First-principles data

DFT (LDA) predicts that neutral Va_Hf in ScHfAl4 (F-43m) (48-site supercell, all Δμ = 0 relative to the elemental phases) (remark: doubtful: it includes the strain energy of another functional's geometry) has an E_form of 2.54 eV.